DFT results

Q: What does HSE06 give for the Al-Ti pair (Al_{Hf}–Ti_{Hf}) in o-hafnia (space group Pca21) (ground-state structure at each charge state q) (remark: the pair may not be bound; the supercell may bias an open shell's anisotropy; not checked against measurements)?
A: The lowest principal value of the force dipole tensor at defect charge q = -2, Fermi level at the top of the valence band (positive when it dilates the crystal) is -7.1 eV, the intermediate principal value of the force dipole tensor (elastic dipole, positive for dilation of the crystal) in the -2 charge state, EF at the valence band top is -0.7 eV and the maximum eigenvalue of the elastic dipole tensor Pij for q = -2 and EF = E_VBM (positive = expansive) is 7.0 eV.

Q: What does DD-r²SCAN give for the F-La pair (F_{O}–La_{Al}) in alpha-aluminum oxide (ground-state structure at each charge state q) (remark: not checked against measurements)?
A: The lowest principal value of the force dipole tensor at defect charge q = -1, Fermi level at the top of the valence band (positive when it dilates the crystal) is 16.3 eV, the intermediate principal value of the force dipole tensor (elastic dipole, positive for dilation of the crystal) in the -1 charge state, EF at the valence band top is 47.2 eV and the maximum eigenvalue of the elastic dipole tensor Pij for q = -1 and EF = E_VBM (positive = expansive) is 50.4 eV.

Task: estimate the DD-r²SCAN result for a vanadium-for-Sn substitution in rutile stannic oxide (space group P42/mnm) (ground-state structure at each charge state q) (remark: the supercell may bias an open shell's anisotropy; not checked against measurements).
Answer: lowest eigenvalue of the elastic dipole tensor in charge state 0 (positive for lattice expansion) -11.1 eV, intermediate eigenvalue of the elastic dipole tensor in charge state 0 (positive for lattice expansion) -10.2 eV and elastic dipole tensor, max. principal value (q = 0, > 0 for expansion) -8.8 eV

Q: What does HSEsol give for the Hf-Mg pair (Hf_{Ga}–Mg_{Ga}) in β-gallium(III) oxide (ground-state structure at each charge state q) (remark: the supercell may bias an open shell's anisotropy; not checked against measurements)?
A: The lowest principal value of the force dipole tensor at defect charge q = +1, Fermi level at the top of the valence band (positive when it dilates the crystal) is 11.1 eV, the intermediate principal value of the force dipole tensor (elastic dipole, positive for dilation of the crystal) in the +1 charge state, EF at the valence band top is 14.5 eV and the maximum eigenvalue of the elastic dipole tensor Pij for q = +1 and EF = E_VBM (positive = expansive) is 15.9 eV.